{"formula": "4H-SiC with aluminum doping of 10^19.9 cm⁻³ for a growth temperature of 2000 °C and an anion share of 0.7", "xc": "r2SCAN", "log₁₀ of the free-hole density nh in cm⁻³": 19.25, "log10 of the compensating charge density in cm⁻³": 15.17, "supersaturation of the dopant [eV]": -0.521}